Simulation summary

* conversion of adsorbed RuO3(OH) and adsorbed hydrogen into adsorbed RuO3 and adsorbed H2O on Ru(10-11): rev-vdW-DF2 (remark: this method puts whole depositions too far uphill; a bond is so stretched that an adsorbate may be little more than its pieces) energy of reaction with all species adsorbed separately 0.67 eV
* the gas-phase dissociation AlMeCl⁻ → AlCl⁻ + CH3: ωB97M-V//ωB97X-D3(BJ) (remark: not checked against measurements) dissociation energy (T = 0 K) 2.90 eV
* a-ZrO2, reaction Zr-O + H2O → Zr-OH + H-O of one molecule with one Zr-O bond, at one 1.96 Å bond picked for a low product, with the attacked Zr bonded to 6 O, and the leaving O to 2 Zr at an angle of 146° to the bond, at the transition state: r²SCAN+rVV10 (remark: a learned potential made the glass; other bonds change too; the attacked bond doesn't fully break) Bader charge on the attacked Zr atom 2.65 e, Bader charge on the leaving O atom -1.34 e, Bader charge of the oxygen from the molecule -1.36 e, Bader charge of the transferred hydrogen 0.62 e
* the reaction MoH2(EtCp)2* + H* → MoH2(EtCp)* + EtCpH* on Mo(110), EtCpH: 1-ethylcyclopentadiene: harmonic transition-state theory on RPBE//rev-vdW-DF2 (remark: a much lower path may exist; only an estimate, as no saddle converged) 200 °C forward rate constant per site at unit coverages, log10(k/s⁻¹) -12.8, 300 °C forward rate constant per site at unit coverages, log10(k/s⁻¹) -8.2, 400 °C forward rate constant per site at unit coverages, log10(k/s⁻¹) -5.0, base-10 logarithm of the per-site reverse rate constant in s⁻¹ at 300 °C and unit coverages -5.8
* β-Si3N4(0001) with surface densities of 6.0 nm⁻² for NH2 and 6.0 nm⁻² for NH, band of the scissor of NH2 bonded to Hf and Si (the higher in wavenumber of 2 such; one mode per cell) at the reacting site after the step N-H* + Hf(OMe)4 → N-Hf(OMe)3* + MeOH, 1.5 nm² surface cell: DFT (PBEsol) (remark: not checked against measurements; the product may have lower forms) surface-normal component of the infrared intensity per cell 19 km/mol
* Si(110) surface with all other sites capped by H, band of the Si-H stretch of SiH bonded to Ge and two Si (one mode per cell) at the reacting site before the step SiH2Cl2(g) → SiHCl2* + H* (at two bonded surface atoms (bare Ge and bare Ge)), 1.3 nm² surface cell: rev-vdW-DF2 mean bond length ⟨r⟩ of the stretching bonds 1.511 angstrom
* wurtzite Al0.67Sc0.33N alloyed with Hf at 2.08% of the metal sites and C at 2.08% of the non-metal sites, stress-free, Al31Sc16HfCN47 SQS supercell, one configuration, monodomain: r²SCAN+rVV10 (remark: not checked against measurements) piezoelectric coefficient e33 2.76 C/m2, piezoelectric coefficient e31 -0.76 C/m2, piezoelectric coefficient e15 -0.21 C/m2, thin-film piezoelectric stress constant e31,f (clamped) -2.64 C/m2
* heterostructure of monolayer WS2 on polar monolayer CuBiP2S6, (2×2)/(1×1) heterostructure, polar layer lattice-matched by strain and polarized away from the WS2 on its Cu-free face: rev-vdW-DF2 (remark: not checked against measurements) VBO (WS2 − polar layer) 0.512 eV, WS2 VBM with respect to the vacuum level below the polar layer -5.615 eV, conduction band offset of WS2 relative to the polar layer 0.392 eV, WS2 CBM referenced to the vacuum level on the polar-layer side -3.739 eV
* oxygen vacancy near the a-Al2O3/β-Ga2O3(-201) interface, 0.8 Å into the β-Ga2O3 from interface 2, at a site bonded to 3 Ga: HISS (remark: one site in one model; includes a wider rearrangement of the stack; the same calculation in HSE06 missed its lab check) defect effective U parameter centered on charge state +1 -0.97 eV
* Ga-La co-doped wurtzite AlN with 12.5% Ga and 12.5% La on the cation sites, zero stress, one Al36Ga6La6N48 special quasirandom structure (SQS): DFT (PBEsol) (remark: not checked against measurements) a-axis length 3.222 angstrom, c-axis length 5.163 angstrom
* the reaction Ni(tmeda)Cl2* + AlI2* → Ni(tmeda)Cl* + AlClI2* on Al/Ni-terminated NiAl(110), tmeda: tetramethylethylenediamine: RPBE//rev-vdW-DF2 (remark: this method puts whole depositions too far uphill; a pose with a barely broken bond is lower) energy of reaction with all species adsorbed separately -0.85 eV
* reaction Ru(Cp)* + H* → Ru* + CpH* on Al-terminated RuAl(100): optB88-vdW//rev-vdW-DF2 (remark: the same calculation in rev-vdW-DF2 missed its lab check; the path may rise further; only an estimate, as no saddle converged) E_a relative to separately adsorbed reactants 2.57 eV
* indium gallium oxide (amorphous, 1 In per 5 Ga), O atom (bonded to 1 In and 2 Ga; 3.42 Å from the defect) at interstitial H (charge -1; as a hydroxyl; nearest metals Ga at 2.6 Å, Ga at 2.6 Å, In at 2.8 Å, Ga at 3.1 Å and Ga at 3.1 Å): r2SCAN meta-GGA (remark: not checked against measurements; a learned potential made the glass; metals trap two of the electrons, and in HSE06 such forms are almost never as stable as charge +1; without the cell's charged background, about 0.2 eV higher per unit of positive charge; with the core hole its sign may differ) O 1s XPS binding energy shift (initial-state approximation) referenced to the mean of all O sites in the defect-free film 0.07 eV, O 1s binding energy shift in the initial-state approximation, relative to the same atom without the defect -0.12 eV
* reaction Rh(acac)(cod)* → Rh(cyclo[CH2CH2CHCHCH2CHCHCH])(acac)* + H* on Rh(111), acac: acetylacetonate, cod: 1,5-cyclooctadiene: rev-vdW-DF2 transition-state C–H bond length for the bond being broken 1.54 angstrom, modulus of the imaginary harmonic frequency of the transition structure on a rigid slab 825 cm-1, net charge on the adsorbate at the saddle point (Bader partitioning) -0.40 e, ZPE correction to the forward barrier -0.19 eV
* dried amorphous SiO2, with strained, exposed Si and 1.4 free OH per nm², C atom (bonded to 3 H and C; 1.8 Å below the adsorbate-free surface's top heavy atom) of intact adsorbed Hf(MeCp)2Me(OMe), coverage 0.69 per nm²: r²SCAN ΔSCF on r²SCAN+rVV10 geometries (remark: its lab check passed, but had no case like this; one small patch, and a learned potential made the glass; the surface is metastable, as it has a lower form) carbon 1s ionisation energy referred to the adsorbate-free surface's vacuum level after calibration against a single measured line 289.82 eV
* reaction TiCl2* + H* → TiCl* + HCl* on Al-terminated Al3Ti(110): rev-vdW-DF2 transition-state Ti–Cl bond length for the bond being broken 3.89 angstrom, TS Cl···H distance (bond formation) 1.32 angstrom, modulus of the imaginary harmonic frequency of the transition structure on a rigid slab 29 cm-1, net charge on the adsorbate at the saddle point (Bader partitioning) 0.34 e, ZPE correction to the forward barrier -0.02 eV